First-principles data

When ScCu2As2 in P-3m1 is calculated with r2SCAN meta-GGA, the optical reflectivity R at 450 nm is 40 %, the optical reflectivity R at 550 nm is 33 %, the optical reflectivity R at 633 nm is 38 % and the optical reflectivity R at 650 nm is 38 %.
When Ge2OF5 in C2/m is calculated with r2SCAN meta-GGA, the elastic constant C46 is 1.6 GPa.
We ran r2SCAN meta-GGA on AuLaZn in P-6m2 and found that its magnitude of e²qQ/h at the Zn site is 27.4 MHz and its highest zero-field quadrupole resonance frequency of the Zn nuclei is 8.22 MHz.
When LiAgBr4 in C2/c is calculated with r2SCAN+rVV10, the m_h* (DOS) is 1.9 m_e, the valence band effective density of states N_v at 300 K is 6.4e+19 per cm³ and the splitting of the top two valence bands is 0.01 eV.
We ran r2SCAN meta-GGA on FeGa2Mn in Pmmm and found that its modulus of elasticity in shear is 68.7 GPa, its Young's modulus E is 173 GPa, its Poisson's coefficient ν is 0.26, its mass per unit volume is 7.72 g/cm3, its K is 121 GPa and its A_U is 0.53.
We ran r2SCAN meta-GGA on AlC2Mo4Zn in P-6m2 and found that its ε″ (interband, 3 eV) is 16 and its ε″ (interband, 5 eV) is 7.7.
We ran r2SCAN meta-GGA on Ca2ZnBiN in P4/mmm and found that its average Bader charge of Ca is 1.40 e, its average Bader charge of Zn is 0.62 e, its average Bader charge of Bi is -1.67 e and its average Bader charge of N is -1.74 e.
We ran r2SCAN+rVV10 on HfNb2Se2Te4 in P3m1 and found that its Nb spin moment magnitude (with SOC) is 0.62 Bohr magnetons and its net spin magnetic moment including spin–orbit interaction is 1.78 μB per formula unit.
We ran r2SCAN meta-GGA on HfRu3Ta2 in Cmmm and found that its Ru spin moment magnitude (with SOC) is 0.31 Bohr magnetons and its net spin magnetic moment including spin–orbit interaction is 0.85 μB per formula unit.
When AlIr2Sc in P4/mmm is calculated with r2SCAN meta-GGA, the plasma frequency is 2.22 eV, the RMS Fermi velocity is 5.43 ×10⁵ m/s, the product of electrical resistivity ρ and carrier mean free path λ is 62.1 ×10⁻¹⁶ Ω m², the smallest intraband plasma frequency is 1.32 eV, the maximum plasma frequency is 3.37 eV and the resistivity–mean free path product along the best axis is 27.9 ×10⁻¹⁶ Ω m².
When Am2MgO6V in C2/m is calculated with r2SCAN+U, the Am spin moment magnitude (with SOC) is 5.29 Bohr magnetons, the V spin moment magnitude (with SOC) is 0.84 Bohr magnetons and the net spin magnetic moment including spin–orbit interaction is 12.69 μB per formula unit.
When Ga4O7Sr in Pmn2_1 is calculated with r2SCAN meta-GGA, the mean Bader basin volume V_Bader of Sr is 20.7 Å3, the mean Bader basin volume V_Bader of Ga is 8.8 Å3 and the mean Bader basin volume V_Bader of O is 16.2 Å3.